Calculated properties

* rhombohedral SiBr3 (R-3): vdW-DF2 compression modulus 12 GPa